crystal & symmetry & theory & average bond length from W to its 12 closest atoms [Å] \\
\hline
Co$_3$MnNi$_3$Pt$_3$W$_2$ & P-1 & r2SCAN & 2.624 \\